1. beta-MoB2, vanadium at the Mo position, 1 of 8 replaced: hybrid DFT (HSE06) mean density of states in a window of roughly ±0.4 eV centred on EF 0.260 states/eV per atom
2. YCo3Cu2 [P6/mmm]: DFT-PBEsol mean density of states in a window of roughly ±0.4 eV centred on EF 0.918 states/eV per atom, spin polarization near EF -50.93 %, largest local magnetic moment (spin contribution) 1.337 μ_B
3. MgV2O4 [No. 141], Cu at the Mg position (Cu_{Mg}), 1 of 4 replaced: vdW-DF2 (remark: not the ground state) mean density of states in a window of roughly ±0.4 eV centred on EF 0.608 states/eV per atom, spin polarization near EF 92.89 %, net spin magnetisation per cell 14.94 μ_B, largest local magnetic moment (spin contribution) 1.740 μ_B
4. D024 TiPd3 [No. 194], Au at the Ti position (Au_{Ti}) (site 2 of 2), 1 of 12 replaced: hybrid DFT (HSE06) mean density of states in a window of roughly ±0.4 eV centred on EF 0.176 states/eV per atom
5. TiMoSe3Te [No. 156], neutral Te-on-Ti antisite (Te_{Ti}), supercell size: 24 atoms: HSE06+D3(BJ) mean density of states in a window of roughly ±0.4 eV centred on EF 0.147 states/eV per atom
6. Ba2Pd4SnSb3 [P-4m2], neutral Sb vacancy (5-fold site), 30-atom cell: DFT-PBEsol mean density of states in a window of roughly ±0.4 eV centred on EF 0.471 states/eV per atom
7. Zr10MnSb5 [No. 5], neutral Zr vacancy (V_{Zr}) (15-fold site), supercell size: 32 atoms: EV93 mean density of states in a window of roughly ±0.4 eV centred on EF 0.880 states/eV per atom, spin polarization near EF 0.03 %, net spin magnetisation per cell 5.378 μ_B, largest local magnetic moment (spin contribution) 3.151 μ_B
8. CaCu4P2 [R-3m], Co substituting for Cu (6-fold site), 1 in 16: BEEF-vdW mean density of states in a window of roughly ±0.4 eV centred on EF 0.294 states/eV per atom
9. HfZrAs2S2 [No. 5], neutral H interstitial (H_{i}), supercell size: 30 atoms: r²SCAN+D3(BJ)-ATM mean density of states in a window of roughly ±0.4 eV centred on EF 0.126 states/eV per atom
10. rhombohedral Y2Fe17N3: DFT-PBEsol mean density of states in a window of roughly ±0.4 eV centred on EF 0.975 states/eV per atom, spin polarization near EF -9.21 %, largest local magnetic moment (spin contribution) 2.525 μ_B
11. ZrRhPdAu [Pmmm]: OFR2 (remark: doubtful: the average over energy may be far from the value at the Fermi level itself, and can even change the other way) mean density of states in a window of roughly ±0.4 eV centred on EF 0.354 states/eV per atom
12. Ba4Mg3 [No. 65], Pb at the Mg position (Pb_{Mg}), 1 of 12 replaced: DFT (LDA) mean density of states in a window of roughly ±0.4 eV centred on EF 1.154 states/eV per atom
13. AuIn2 [Fm-3m], V substituting for Au, 1 in 8: DFT-PBEsol mean density of states in a window of roughly ±0.4 eV centred on EF 0.434 states/eV per atom, spin polarization near EF 3.18 %, net spin magnetisation per cell 2.292 μ_B, largest local magnetic moment (spin contribution) 1.993 μ_B
14. GaSiTe4 [I-4], Ge substituting for Ga, 1 in 8: DFT (r2SCAN) mean density of states in a window of roughly ±0.4 eV centred on EF 0.599 states/eV per atom
15. Sc2Pd5Au5 [C2/m], Cd substituting for Au (next to 4 Au, 6 Pd and 2 Sc), 1 in 15: HSE12s mean density of states in a window of roughly ±0.4 eV centred on EF 0.252 states/eV per atom
16. Ti2MnIr2CoAl2 [P-4m2], Fe substituting for Mn, 1 in 4: r²SCAN+rVV10 (remark: doubtful) mean density of states in a window of roughly ±0.4 eV centred on EF 0.379 states/eV per atom, spin polarization near EF 12.81 %, net spin magnetisation per cell 8.142 μ_B, largest local magnetic moment (spin contribution) 2.780 μ_B